Simulation summary

## IrNiSi4 in R-3m, on the lattice of CoNiSi4
PBEsol results
density of states within about 0.4 eV of the Fermi level: 0.216 states/eV per atom